## cesium hexafluoroiodate(V) (CsIF6) (R-3), S_F, 1/18 substitution
DFT-HSE06 results
remark: doubtful: it includes the strain energy of another functional's geometry
substitution energy: 4.03 eV

## Cu2HgSiSe4 (Pmn21), Bi substituting for Cu, 1 in 8
optB86b-vdW results
remark: doubtful: it includes the strain energy of another functional's geometry
substitution energy: 1.69 eV